Computed values

optB86b-vdW on r²SCAN geometries predicts that Ru on C's site in Ta2AlC (P63/mmc) (remark: not checked against measurements) has a solution energy (against bulk Ru and diamond) of 7.05 eV.

PBE0-D3(BJ) on r²SCAN+rVV10 geometries gives one Cl2 molecule in porous organosilicate glass (SiCOH) with two methyl groups to three Si (modelled as Si27C18O45H54) (at one cell's lowest site, centred 3.2 Å from the nearest atom of the undisturbed glass, closest contact Cl to H 2.79 Å) (remark: not checked against measurements; the glass is a bond-switching model; for the intact gas, which may also react with the glass) a solution energy (from the free gas, negative if bound) of -0.47 eV.

DFT (r2SCAN) gives H bound to the W vacancy in WN (Pm-3m, cubic) (3-fold W-coordinated H, matrix N moved away from the lattice positions, vacancy E_f included, relative to H in H2(g) and removed W in its elemental phase) (remark: not checked against measurements) a solution energy (without zero-point energy) of 3.40 eV and a solution energy (with zero-point energy) of 3.45 eV.

PBEsol on r²SCAN geometries predicts that Ge(Ta) in TaC (Fm-3m, cubic) (rich limits from the elemental reference phases or the onset of spontaneous vacancy formation, neglecting secondary compound phases) (remark: not checked against measurements) has a solution energy (Ta-rich, Ge from bulk Ge) of 3.61 eV and a solution energy (C-rich, Ge from bulk Ge) of 3.18 eV.

PBE0-D3(BJ) on r²SCAN+rVV10 geometries predicts that one Ne atom in phosphorus-doped oxide (PSG) with 1 P per 8 Si (Si32P4O74 cell) (most stable location in one simulation box, center-to-nearest-atom distance in undisturbed glass: 2.95 Å, shortest contact: Ne···O 2.96 Å) (remark: not checked against measurements; the glass is a bond-switching model) has a solution energy (from the free gas, negative if bound) of -0.07 eV.

rev-vdW-DF2 on r²SCAN+rVV10 geometries predicts that one Kr atom in amorphous hydrogenated silicon carbonitride (a-SiCN:H) containing 21 at.% hydrogen (Si46N32C26H28 model) (most stable location in one simulation box, center-to-nearest-atom distance in undisturbed glass: 2.08 Å, shortest contact: Kr···H 2.63 Å) (remark: not checked against measurements; the glass is a bond-switching model; bonds of the glass change) has a solution energy (from the free gas, negative if bound) of -0.28 eV.

RPBE on r²SCAN geometries gives Mo(Ni) in NiAl (Pm-3m, cubic) (remark: not checked against measurements) a solution energy (against bulk Mo and bulk Ni) of 1.78 eV.

PBEsol on r²SCAN geometries predicts that Fe(Al) in TiAl3 (I4/mmm, tetragonal) (lowest-energy inequivalent site) (remark: not checked against measurements) has a solution energy (against bulk Fe and bulk Al) of 1.29 eV.